{"formula": "SrMgZnF6", "sg": "P312", "case": "+1% biaxial strain in the (0001) plane", "xc": "DFT-r2SCAN", "computed smallest direct gap [eV]": 6.136}
{"formula": "La₄PtS₂Se", "sg": "#74", "case": "Imma ordered phase, 62% dissimilar pairs", "xc": "PET-MAD-S 1.6 (machine-learned potential)", "energy of formation [eV/atom]": -2.1}
{"formula": "51R-CSi", "case": "+3.6% uniaxial deformation along [0001], cell otherwise fixed", "xc": "DFT (LDA)", "computed smallest direct gap [eV]": 3.034, "experimental value": "unstrained CSi (3C, F-43m): smallest direct gap = 6.0 eV (298 K)"}
{"formula": "O₅Ti₄", "sg": "#87", "case": "ε_[001] = +3%, uniaxial", "xc": "PBEsol+DMFT", "computed band gap [eV]": 0.0}